DFT results

When a Rh substitutional on Hf in baddeleyite-type hafnium oxide (charge -1, atom: Hf with 7 O at 2.06 to 2.24 Å, 3.8 Å from the defect) is calculated with r2SCAN, the QTAIM atomic charge of Hf in the ground state is 2.64 e and the change in Hf Bader charge relative to the perfect crystal is -0.01 e.